a free-standing (100) film of 8 cation layers cut from tetragonal (P42/nmc) HfO2 (indexed on a 3.6 × 3.6 × 5.2 Å cell, with 1 × (3 O replaced by 2 N) on each face per 37 Å² cell) was studied in one-shot HSE06 on r²SCAN+rVV10 orbitals and geometries (remark: not checked against measurements), where its energy of the crystal that it was cut from relative to the bulk monoclinic (P21/c) phase equals 155.5 meV per cation.
Within r²SCAN on r²SCAN+rVV10 geometries, an unsupported 5-cation-layer (111) slab cleaved from ferroelectric o-ZrO2 (Pca21) (polar axis [001], HF-covered surfaces (4 HF/46 Å² each)) (remark: not checked against measurements) is found to have an energy of the crystal that it was cut from relative to the bulk monoclinic (P21/c) phase of 50.0 meV per cation.
Within r²SCAN on r²SCAN+rVV10 geometries, a slab model of the tetragonal Hf0.5Zr0.5O2 (101) surface (P42/nmc, free-standing, 3 cation layers) (indexed on a 3.6 × 3.6 × 5.2 Å cell, Hf and Zr in alternate planes, in-plane lattice relaxed, with areas as cut, bare) (remark: not checked against measurements) is found to have an energy of the crystal that it was cut from relative to the bulk monoclinic (P21/c) phase of 114.1 meV per cation.